Computed values

| Crystal | Symmetry | Method | Result |
|---|---|---|---|
| hexagonal Rb3VBr3Cl2 | P6_3/mcm, No. 193 | r²SCAN+U | highest magnetic moment on any atom 2.61 μB; saturation magnetization 0.00 T; FM stabilisation energy against the most favourable competing order -16 meV per magnetic atom |
| tetragonal YCd2 | P4/mmm, No. 123 | r²SCAN | highest magnetic moment on any atom 0.18 μB; saturation magnetization 0.02 T; abs((N_↑ − N_↓)/(N_↑ + N_↓)) at E_F 1 %; FM stabilisation energy against the most favourable competing order 0.0 meV per magnetic atom |